First-principles data

Li4UO5 (I4/m), biaxial ε∥ = +2.25%, (001) plane
functional: HSE06
calculated E_gap: 4.14 eV

CO2 (P42/mnm), at 2 GPa
functional: evGW0@r2SCAN
calculated E_gap: 10.87 eV